Simulation summary

[ωB97M-V//ωB97X-D3(BJ)] gaseous SiH(NH2)2, name: diamidohydridosilicon (remark: not checked against measurements): IP_vert = 7.13 eV, adiabatic IP = 5.73 eV, vertical electron affinity = 0.09 eV, adiabatic electron affinity (EA_a) = 0.87 eV, anion vertical electron detachment energy (VEDE) = 1.73 eV
[HSE06 (relaxed in HSE06)] H_i defect in amorphous In-Zn oxide, cation ratio In:Zn = 2:1, Δμ = 0 relative to ½H2, EF = CBM, sample 8 with 168 atoms (remark: a learned potential made the glass; the activation energy is too high, to judge by measurements; corrected for the glass's own relaxation): sum of the lowest formation energy and the long-range migration barrier, charge +1 = -0.21 eV
[r2SCAN+rVV10] amorphous phase of Y2O3, reaction Y-O + HF → Y-F + H-O of one molecule with one Y-O bond, at one 2.19 Å bond picked as typical, with the attacked Y bonded to 6 O, and the leaving O to 4 Y at angles of 107°, 110° and 133° to the bond, in the product (remark: a learned potential made the glass; other bonds change too; the molecule falls apart with no barrier; the attacked bond doesn't fully break): separation between the Y under attack and the departing O = 2.32 Å, Y···F separation of the attacked centre and the guest molecule's F = 2.30 Å, distance between the F of the molecule and the transferred H = 3.23 Å, distance between the leaving-group oxygen and the transferring hydrogen = 1.02 Å
[G0W0 from r2SCAN + r2SCAN+rVV10 relaxation energies] 3R-MoS2 [R3m], interstitial W (remark: a lower state may be missing; spin-orbit coupling matters here, and is left out; less sure for a partly filled d or f shell; not converged with the cell's size; not checked against measurements): transition level ε(+2/+1) measured from the VBM = 0.44 eV, transition level ε(+1/0) measured from the VBM = 0.95 eV
[r2SCAN+rVV10] single O2-for-S substitution in freestanding 1L GaS (remark: a lower bound, as the guest's own compounds aren't counted; not checked against measurements): neutral-state formation energy, Ga-rich, relative to O2 gas for O = -5.51 eV, neutral-state formation energy, S-rich, relative to O2 gas for O = -4.05 eV
[rev-vdW-DF2] NH-covered Ru(10-15), periodic surface cell of 1.35 square nanometres (remark: at best metastable in rev-vdW-DF2): work function at an adsorbate density of 15.5 nm⁻² = 3.36 eV, average net Bader charge on each adsorbate at 15.5 nm^-2 = -0.61 e
[ωB97M-V//PBE0-D3(BJ)] the gas-phase reaction Te(NEtMe)2 → Te(NHMe)(NEtMe) + C2H4 (remark: not checked against measurements): reaction enthalpy at 298 K = 78.6 kJ/mol, free energy change ΔG for the reaction at 298 K, 1 bar = 26 kJ/mol, free energy change ΔG for the reaction at 500 K, 1 bar = -10 kJ/mol, free energy change ΔG for the reaction at 700 K, 1 bar = -46 kJ/mol
[ωB97M-V//PBE0-D3(BJ)] gas-phase reaction W(CF3)Cl5 → WCl5 + CF3 (remark: spin-orbit coupling is treated only roughly): BDE_298 = 75.5 kJ/mol, free energy change ΔG for the reaction at 298 K, 1 bar = 21 kJ/mol, free energy change ΔG for the reaction at 500 K, 1 bar = -16 kJ/mol, free energy change ΔG for the reaction at 700 K, 1 bar = -52 kJ/mol
[GGA-PBEsol] Ti2InC MAX phase: lattice constant a = 3.1076 Å, unit-cell parameter c = 14.0328 Å; vs lab value: a = 3.13, c = 14.06 Å (MAX phase)
[LDA] Sr5Ti4O13 member of the Ruddlesden-Popper homologous series, (001) film at +2% biaxial strain, space group Cmc21, the ideal Ruddlesden-Popper cell's axes a ≤ b (remark: not checked against measurements): lattice constant a = 3.925 Å, cell length b = 3.925 Å, unit cell parameter c = 34.960 Å, Vf.u. = 269.27 Å3, average bond angle at the anions bridging octahedra = 171.2 deg
[HSE06-D3(BJ)//r2SCAN+rVV10] a-Al2O3 with an OH site density of 7.2 sites/nm², inhibitor layer of aniline (bound by aniline + OH* → C6H6N* + H2O), 1.11 nm² periodic slab model (remark: r2SCAN+rVV10 missed its lab check on layers' densities and losses; one patch of a glass that a learned potential made; the slab has a lower form): ΔE per molecule added, θ = 0 → 0.9 nm⁻² = -0.06 eV, ΔE per molecule added, θ = 0.9 → 1.8 nm⁻² = 0.10 eV, ΔE per molecule added, θ = 1.8 → 2.7 nm⁻² = 0.01 eV, ΔE per molecule added, θ = 2.7 → 3.6 nm⁻² = 0.37 eV
[HSE06 on r2SCAN geometries] amorphous GaZnO_x (Ga/Zn = 1/5), Zn atom (bonded to 4 O; 3.98 Å from the defect) at an O vacancy (charge 0; the missing O was bonded to 4 Zn; nearest metals Zn at 1.5 Å, Zn at 1.6 Å, Zn at 2.3 Å, Zn at 2.4 Å and Zn at 3.6 Å) (remark: such values missed their lab check; a learned potential made the glass): ⁶⁷Zn NMR quadrupolar coupling parameter C_Q = 29.6 MHz
[optB88-vdW//rev-vdW-DF2] the reaction HCl* → Cl* + H* on Si-terminated tetragonal MoSi2(112) precovered with 9.7 F per nm², 1.24 nm² cell (remark: not checked against measurements; the surface itself rearranges; the layer rearranges into a higher form than its reference, and a lower one may exist; may include a further rebuilding of the surface): reaction energy with each species adsorbed separately = -0.65 eV
[r²SCAN] amorphous InGaZnO4 of low density (5.53 g/cm³), Zn atom (bonded to 4 O; 3.75 Å from the defect) at interstitial H (charge -1; as a hydroxyl; nearest metals Ga at 2.6 Å, Ga at 2.7 Å, Zn at 2.8 Å, In at 2.9 Å and In at 3.0 Å) (remark: not checked against measurements; a learned potential made the glass; metals trap two of the electrons, and in HSE06 such forms are almost never as stable as charge +1; includes a lasting rearrangement of the glass; without the cell's charged background, about 0.2 eV higher per unit of positive charge; with the core hole its sign may differ): Zn 1s binding energy shift without final-state effects, relative to the Zn average in the defect-free film = 0.36 eV, initial-state ΔBE(Zn 1s) vs. the same atom without the defect = -0.03 eV
[transition-state theory on ωB97M-V//r2SCAN+rVV10] hydroxylated m-ZrO2(-111) surface (4.5 bridging OH/nm²), reaction O-H* + Zr(NMe2)4 → O-Zr(NMe2)3* + HNMe2 (Zr(NMe2)4 = tetrakis(dimethylamido)zirconium), cell footprint 1.33 nm², gas pressure set to 10 Pa (remark: r2SCAN+rVV10 missed its lab check on sticking probabilities; a lower path may exist; includes a rearrangement of the surface): log10 of the net rate per site in s⁻¹ at 150 °C, for this reaction in the absence of competing ones = 4.2, log10 of the net rate per site in s⁻¹ at 250 °C, for this reaction in the absence of competing ones = 4.1, log10 of the net rate per site in s⁻¹ at 350 °C, for this reaction in the absence of competing ones = 4.1, log10 of the net rate per site in s⁻¹ at 450 °C, for this reaction in the absence of competing ones = 4.1
[a mean-field microkinetic model on optB88-vdW//rev-vdW-DF2 (worse than guessing on published processes)] thermal atomic layer deposition of Rh on the (211) face of rhodium from (η5-cyclopentadienyl)bis(η2-ethene)rhodium and then H2, doses: 10 Pa for 2 s then 100 Pa for 10 s, with 5 s purges (remark: this model missed its lab check; every site acts as a step edge in the model; the precursor already loosens a ligand as it lands; the model has no sink for the precursor's carbon, so any that stays limits growth; no sign that the precursor is stable): highest temperature of the ALD window, scanned from 50 to 400 °C = 400 °C